First-principles data

Q: What does HSE06@PBE give for ordered Ga₀.₁₂₅Al₀.₈₇₅N (P4/mmm)?
A: The computed band gap is 4.03 eV.